Computed values

Crystal, Space group, Method, Remark, Formation energy per atom [eV/atom]
Al4 Ba1 O7, P6_3/m, MACE-MPA-0 (machine-learned potential), -, -3.18
Ag1 S2 Y1, P3m1, DFT (r2SCAN), -, -1.59
Cd3 Ga5 Mg1, Fmm2, SevenNet-l3i5 (machine-learned potential), doubtful: it relaxed to a cell whose proportions differ from the given one's by over 8%, 0.01
F4 Fr5 H1, I4/m, DFT (PBEsol), -, -2.06
ZrNi2, Fd-3m, PET-OMat-S (machine-learned potential), -, -0.43
Cu3 La1 Pt1 Y3, Pmm2, DFT (PBEsol), -, -0.46
Bi2 Co1 La4, Cmmm, SevenNet-0 (machine-learned potential), -, -0.62
Ag1 Au5 In4 Sb4, P-1, SevenNet-l3i5 (machine-learned potential), -, -0.15
Cs2CdGeS3O, P1, DFT (r2SCAN), -, -1.20
Al4Te5S, Cm, PET-OMat-S (machine-learned potential), -, -0.54
Pd1 Ta2, Fmmm, MS0, doubtful: it includes the strain energy of another functional's geometry, -0.27
Ba1 O3 Sn2, Imma, hybrid DFT (HSE06), doubtful: it includes the strain energy of another functional's geometry, -1.84
Co3 Ir2 Y1, P6/mmm, MACE-MPA-0 (machine-learned potential), -, -0.20
Pb1 Sr3 Te4, P4/mmm, hybrid DFT (HSE06), -, -1.58
Au3 S3 Se1 Ta1, R3m, DFT (r2SCAN), -, -0.40
Ni10 Sn3, P6_3/m, MACE-MPA-0 (machine-learned potential), -, -0.12
Al1 Co3 Cu4, P3m1, PET-OMat-S (machine-learned potential), -, 0.07
Ag2 Cu1 Sb1 Se4, I-42m, BEEF-vdW, doubtful: it includes the strain energy of another functional's geometry, -0.10
Ag1 Hf1 In1 Pd1, F-43m, DFT-LDA, doubtful: it includes the strain energy of another functional's geometry, -0.42
C1 N7 Ti7 V1, R3m, r2SCAN+SOC, doubtful: it includes the strain energy of another functional's geometry, -1.75
Sc6 Si1 Te5, C2/m, optPBE-vdW, doubtful: it includes the strain energy of another functional's geometry, -1.14
Ag1 Ba4 Ge1, C2/c, hybrid DFT (HSE06), doubtful: it includes the strain energy of another functional's geometry, -0.29
Ni5 V1, Cmmm, DFT (r2SCAN), -, -0.13
Hf2 S4 Ta1 Te2, Cm, HSE06+D3(BJ), -, -1.21